Calculated properties

r²SCAN+U predicts that BaFe2O4 [Cmc21] has a theoretical height of the onset of absorption above the band gap of 0.02 eV, a birefringence at 589 nm of 0.018 and a refractive index at 589 nm of 2.16.
r2SCAN meta-GGA gives the (0001) surface of LiBC [P63/mmc] (another cut) (remark: may be polar) a surface energy of 2.09 J/m².
r2SCAN meta-GGA predicts that a (0 0 1)-oriented surface of Al₂Au₂Zn [Pmmn, orthorhombic] has a work function of 4.29 eV.
r2SCAN meta-GGA predicts that cubic rubidium trifluorozincate (temperature: 300) has a lattice thermal conductivity in its best direction at 300 K by the Boltzmann equation in r2SCAN of 3.63 W/(m K), a mean lattice thermal conductivity with one isotope of each element at 300 K by the Boltzmann equation in r2SCAN of 3.66 W/(m K), a share of the heat-carrying phonons' scattering that is by four-phonon collisions at 300 K by the Boltzmann equation in r2SCAN of 10.7 %, a free path beyond which half of the heat is carried at 300 K by the Boltzmann equation in r2SCAN of 6.6 nm, a lattice thermal conductivity along a at 300 K by the Boltzmann equation in r2SCAN of 3.63 W/(m K) and a lattice thermal conductivity along b at 300 K by the Boltzmann equation in r2SCAN of 3.63 W/(m K).
r²SCAN+rVV10 gives Ga₂Ir [Cmcm, orthorhombic] a width of the hyperbolic range of photon energy of 0.41 eV, a chroma C* of 2, a lightness L* of 71, a redness a* of 1, a yellowness b* of -1 and a least plasma energy over polarisations of 2.55 eV.
r2SCAN meta-GGA predicts that a (3 1 0)-oriented surface of Gd₅O₁₂Ru₂ [C2/m, monoclinic] has a surface energy of 1.30 J/m².
HSE06 hybrid DFT predicts that Ag₂BaGeS₄ [I4̄2m, tetragonal] has a theoretical band gap of 1.70 eV. As measured, it has a band gap of 2.12 eV (tetragonal).
r2SCAN meta-GGA gives CsPZn [P6₃/mmc, hexagonal] an electronic permittivity by r2SCAN of 7.22.
r2SCAN meta-GGA predicts that BeHg₃Te₄ [I4̄2m, tetragonal] has a magnetic moment of 0.00 μB per atom.
r²SCAN+rVV10 gives AgInSiSe4 [I-4] a theoretical band gap of 1.69 eV.
r2SCAN meta-GGA gives AgGa2AsSe2 [I-4m2] (temperature: 600, carriers: electrons, doping: 19) a theoretical band gap with spin-orbit coupling of 0.29 eV.
r2SCAN meta-GGA gives Sc₄Zr₃O₁₂ (scandium zirconate) [P1̄, triclinic] a lattice thermal conductivity in its best direction at 300 K by the Boltzmann equation in r2SCAN of 4.69 W/(m K).